PET-OMat-S (machine-learned potential) predicts that the (001) face of aragonite CaCO3 (film thickness 7.9 Å) has a surface energy of 0.6 J/m². When CaCO3 (R-3c) is measured, the surface energy is 0.23 J/m² (experimental).

HSE predicts that the (110) surface of CrSi [P4/nmm] (10.6 Å film) (remark: doubtful: it includes the strain energy of another functional's geometry) has a surface energy of 2.1 J/m².